Crystal  Symmetry  System  Theory  Change in relaxation volume upon pair formation [Å3]  Largest shift in position of any host atom [Å]  H Bader charge [e]  Minimum H-Ru distance [Å]  N Bader charge [e]  Minimum N-Ru distance [Å]
Ru  P63/mmc  H-N pair (interstitial H and interstitial N), 96-site supercell, 2.75 Å apart, sharing 2 host neighbours, H beside 6 Ru, N beside 6 Ru  r²SCAN  -0.1  0.12  -0.20  1.91  -1.09  2.00